Simulation summary

DFT (r2SCAN) run on Au₇Zn₃ in C2/m finished: CIE 1976 lightness = 86, CIELAB a* (+ red, − green) = 3, yellowness (b*) = 11, C*ab = 11
DFT (r2SCAN) run on Pd₅SnSb in P4/mmm finished: CIE 1976 lightness = 84, CIELAB a* (+ red, − green) = 1, yellowness (b*) = 10, C*ab = 10
DFT (r2SCAN) run on LaYSbO₂ in I4mm finished: CIE 1976 lightness = 49, CIELAB a* (+ red, − green) = 39, yellowness (b*) = 4, C*ab = 39
DFT (r2SCAN) run on La₃YIn₁₂ in P4/mmm finished: CIE 1976 lightness = 89, CIELAB a* (+ red, − green) = -2, yellowness (b*) = 4, C*ab = 4
DFT (r2SCAN) run on V2CrRu in P4/mmm finished: CIE 1976 lightness = 82, CIELAB a* (+ red, − green) = -1, yellowness (b*) = -1, C*ab = 1
DFT (r2SCAN) run on Co₂GeP in P2₁/c finished: CIE 1976 lightness = 76, CIELAB a* (+ red, − green) = 2, yellowness (b*) = 7, C*ab = 7
DFT (r2SCAN) run on MgNiCu in Imma finished: CIE 1976 lightness = 84, CIELAB a* (+ red, − green) = 1, yellowness (b*) = 4, C*ab = 4
DFT (r2SCAN) run on Au₂GeBi in Pmmn finished: CIE 1976 lightness = 87, CIELAB a* (+ red, − green) = -1, yellowness (b*) = 6, C*ab = 6
DFT (r2SCAN) run on Zr₂PdZn₁₆ in R3m finished: CIE 1976 lightness = 76, CIELAB a* (+ red, − green) = 3, yellowness (b*) = -1, C*ab = 4
DFT (r2SCAN) run on ScNi₂Ge₂Si in I4/mmm finished: CIE 1976 lightness = 77, CIELAB a* (+ red, − green) = -1, yellowness (b*) = 2, C*ab = 2
DFT (r2SCAN) run on SrCaPd2Al4 in Amm2 finished: CIE 1976 lightness = 74, CIELAB a* (+ red, − green) = 9, yellowness (b*) = 0.00, C*ab = 9
DFT (r2SCAN) run on Ca₂Ni₃RhGe₄ in P4̄m2 finished: CIE 1976 lightness = 79, CIELAB a* (+ red, − green) = 3, yellowness (b*) = 9, C*ab = 10
DFT (r2SCAN) run on Y₄PtGa₁₂ in Im3̄m finished: CIE 1976 lightness = 82, CIELAB a* (+ red, − green) = 1, yellowness (b*) = -1, C*ab = 1
DFT (r2SCAN) run on IrPd₂Al₄ in Cmmm finished: CIE 1976 lightness = 78, CIELAB a* (+ red, − green) = -5, yellowness (b*) = 11, C*ab = 12
DFT (r2SCAN) run on LaPdCu in P6̄m2 finished: CIE 1976 lightness = 75, CIELAB a* (+ red, − green) = -5, yellowness (b*) = -3, C*ab = 6
DFT (r2SCAN) run on VFe₃ in Fm3̄m finished: CIE 1976 lightness = 79, CIELAB a* (+ red, − green) = -5, yellowness (b*) = 2, C*ab = 5
DFT (r2SCAN) run on La4Ru2In5 in P2/m finished: CIE 1976 lightness = 80, CIELAB a* (+ red, − green) = 2, yellowness (b*) = 4, C*ab = 5
DFT (r2SCAN) run on RhBe in Pm3̄m finished: CIE 1976 lightness = 82, CIELAB a* (+ red, − green) = 7, yellowness (b*) = 24, C*ab = 25
DFT (r2SCAN) run on BaGa₂Sn₆ in P4/mmm finished: CIE 1976 lightness = 90, CIELAB a* (+ red, − green) = -1, yellowness (b*) = 1, C*ab = 1
DFT (r2SCAN) run on ScZrZn₂ in P4/mmm finished: CIE 1976 lightness = 78, CIELAB a* (+ red, − green) = 0.00, yellowness (b*) = 2, C*ab = 2
DFT (r2SCAN) run on La2Rh4ZnGa3 in P-4m2 finished: CIE 1976 lightness = 80, CIELAB a* (+ red, − green) = -3, yellowness (b*) = 1, C*ab = 4
DFT (r2SCAN) run on La₆Sn₃N₂ in I4/mmm finished: CIE 1976 lightness = 68, CIELAB a* (+ red, − green) = 2, yellowness (b*) = -3, C*ab = 4
DFT (r2SCAN) run on Hf₂Pt₃ in I4/mmm finished: CIE 1976 lightness = 66, CIELAB a* (+ red, − green) = -5, yellowness (b*) = -5, C*ab = 7
DFT (r2SCAN) run on Sc₃Ir₂Pt in P4/mmm finished: CIE 1976 lightness = 77, CIELAB a* (+ red, − green) = 3, yellowness (b*) = 23, C*ab = 24